Calculated properties

## amorphous Al-B-Si-O (cation ratio Al:B:Si = 38:37:25)
r2SCAN meta-GGA results
remark: a learned potential made the glass
static dielectric constant: 5.22

## amorphous Sn46Zn23Zr19In12 oxide
r2SCAN meta-GGA results
remark: a learned potential made the glass
static dielectric constant: 16.4

## amorphous La-Si-Zr-O (cation ratio La:Si:Zr = 64:28:8)
r2SCAN meta-GGA results
remark: a learned potential made the glass
static dielectric constant: 20.0

## amorphous Si33.4Al5.4O33.6N27.5
r2SCAN meta-GGA results
remark: a learned potential made the glass
static dielectric constant: 5.98

## amorphous La-Al-Zr-O (cation ratio La:Al:Zr = 56:33:11)
r2SCAN meta-GGA results
remark: a learned potential made the glass
static dielectric constant: 20.3

## amorphous germanium-silicon-tellurium-selenium (28 at.% Ge, 17 at.% Si, 29 at.% Te and 26 at.% Se)
r2SCAN meta-GGA results
remark: a learned potential made the glass
static dielectric constant: 14.9

## amorphous Hf-Al-Nb-O (cation ratio Hf:Al:Nb = 46:37:17)
r2SCAN meta-GGA results
remark: a learned potential made the glass
static dielectric constant: 16.6

## amorphous Hf-Al-Zr-Ta-O (cation ratio Hf:Al:Zr:Ta = 60:16:16:8)
r2SCAN meta-GGA results
remark: a learned potential made the glass
static dielectric constant: 18.8

## amorphous Si68Ca25Zn7 oxide
r2SCAN meta-GGA results
remark: a learned potential made the glass
static dielectric constant: 6.26

## amorphous In-Sn-Zn-Ge-O (cation ratio In:Sn:Zn:Ge = 51:29:12:8)
r2SCAN meta-GGA results
remark: a learned potential made the glass
static dielectric constant: 14.8

## amorphous In-Si-Ge-O (cation ratio In:Si:Ge = 57:28:15)
r2SCAN meta-GGA results
remark: a learned potential made the glass
static dielectric constant: 11.6

## amorphous Zr-doped Al2O3 (14 cation % Zr)
r2SCAN meta-GGA results
remark: a learned potential made the glass
static dielectric constant: 11.2

## amorphous indium-arsenic-sulfur (17 at.% In, 22 at.% As and 61 at.% S)
r2SCAN meta-GGA results
remark: a learned potential made the glass
static dielectric constant: 11.6

## amorphous Si38.6O30.1N31.3
r2SCAN meta-GGA results
remark: a learned potential made the glass
static dielectric constant: 6.29

## amorphous silicon-carbon-oxygen-hydrogen (38 at.% Si, 35 at.% C, 10 at.% O and 17 at.% H, mass density 1.880 g cm⁻³)
r2SCAN meta-GGA results
remark: a learned potential made the glass
static dielectric constant: 6.53

## amorphous Ta48W26Ge17Ti9 oxide
r2SCAN meta-GGA results
remark: a learned potential made the glass
static dielectric constant: 13.2